DFT-r2SCAN predicts that AlSb (F-43m) (in tension along [110], other stresses relaxed) has a separation of the aluminum–antimony neighbours most extended by the load at 27.5% applied tensile strain of 2.959 Å and a separation of the aluminum–antimony neighbours most extended by the load at 30% applied tensile strain of 2.957 Å.